{"compound": "NbTaSi", "space_group": "I4/mmm", "method": "HSE06", "volume [Å³ per atom]": 16.6}